First-principles data

Crystal, System, Method, Remark, Result
gas-phase dissociation (SiMeCl2)2 → SiMeCl2 + SiMeCl2, "parent molecule: 1,1,2,2-tetrachloro-1,2-dimethyldisilane", B2GP-PLYP-D3(BJ)//ωB97X-D3(BJ), not checked against measurements, bond dissociation energy at 0 K 3.37 eV
amorphous In-Zn-O with In:Zn = 1:1, "Zn atom (bonded to 4 O; 3.53 Å from the defect) at an O vacancy (charge +2; the missing O was bonded to 3 In and 1 Zn; nearest metals Zn at 2.1 Å, In at 2.4 Å, In at 2.6 Å, In at 2.7 Å and Zn at 2.8 Å)", r²SCAN, such values missed their lab check; a learned potential made the glass, quadrupole coupling C_Q of ⁶⁷Zn 33.4 MHz; field-gradient asymmetry η 0.89
"Hf(OMe)4 adsorbed on TiN(111), with a full layer of O in the places of the next N, and H on one O in three", "coverage 1.08 per nm², intact", r2SCAN+rVV10, "not checked against measurements; an idealized termination; counts from the monomer, though the vapour can be largely dimers", adsorption energy (negative if bound) -2.30 eV
Mo (molybdenum), substitutional Mn (Mn_Mo), PBEsol, -, local moment on the solute 2.2 μB; change in the total moment from the defect 2.3 μB
aqueous cleavage of the Si-O bond of Si(OH)3-OAs(OH)2 (a cluster model of arsenic-doped oxide) by water (helped by H3PO4), "3 further explicit waters, etchant at 1 mol/L, associative path", PBE0-D3(BJ)/SMD//B3LYP-D4, this method missed its lab check; the change with temperature is unreliable, "log10 of the Eyring rate per bond in s⁻¹ (80 °C, 1 mol/L of etchant) 0.9; log10 of the Eyring rate per bond in s⁻¹ (160 °C, 1 mol/L of etchant) 0.9"
the reaction MoOCl4* + SiH3* → MoOCl3* + SiH3Cl* on Si-terminated Mo5Si3(110), -, harmonic transition-state theory on RPBE//rev-vdW-DF2, a bond is so stretched that an adsorbate may be little more than its pieces; further bonds break past the saddle, "log10 of the backward rate constant in s⁻¹ (300 °C, per site at unit coverages) -6.4"
monocation [Ce(HO2)(OH)(H2O)5]⁺ in water solution, "distorted dodecahedral, doublet, ligand bound by 1 O and 1 OH, protonated at coordinated O; ligand, in any protonation state: peroxide", ωB97M-V/SMD//B3LYP-D4 with no outer waters, -, Wiberg bond order from Ce to the ligand's O 0.54; Wiberg bond order from Ce to the ligand's OH 0.23; Wiberg bond order from Ce to hydroxide 0.85; lowest Wiberg bond order from Ce to water 0.26; highest Wiberg bond order from Ce to water 0.28
N at the Σ75 (3 -4 0)/(2 -11 10) 52.2° asymmetric GB in CsCl-type NiAl, "lowest arrangement found, 3.25 solute atoms per nm²", RPBE, not checked against measurements; may depend on the cell's size, segregation energy from its most stable site in bulk NiAl (negative if bound) (mean per solute atom) -1.65 eV
acid ionization reaction C7H4NO4⁻(aq) ⇌ H⁺(aq) + C7H3NO4²⁻(aq), "ligand, in any protonation state: dipicolinate", LC-ωPBE-D3(BJ)/SMD//B3LYP-D4 with no outer waters and a literature proton hydration energy, the same calculation in ωB97M-V/SMD missed its lab check; the method's mean absolute error on like measurements is 3.8 log units, pKa at 25 °C 11.8
atomic N on AlN(0001) with three NH2 and one NH3 per four top Al atoms, "coverage 1.00 per nm², reacted: N2H2 (with NH2 from the surface, on Al)", r2SCAN+rVV10, not checked against measurements; the slab has an unscreened polarization field; other products may be lower, reactive adsorption energy from the gas (negative if exothermic) -2.41 eV
decomposition of *CCCC to *CCC and *C over γ-TiAl(110) with Al termination, -, rev-vdW-DF2, the surface itself rearranges, C-C distance in the transition state (breaking bond) 1.97 Å; magnitude of the transition state's imaginary frequency (rigid slab) 145 cm-1; net Bader charge on the adsorbate in the transition state -5.63 e; zero-point correction to the forward barrier -0.07 eV
"Ir/Ir(111), single adatom at an A-type step with alternating Ir and Ge edge atoms", -, RPBE, "the same calculation in r2SCAN+rVV10 missed its lab check on metal adatoms; the adatom is metastable, as it's lower once it enters or rearranges the surface; the added element's arrangement is assumed", "adsorption energy at the step's foot, from the free atom (negative if bound) -5.910 eV"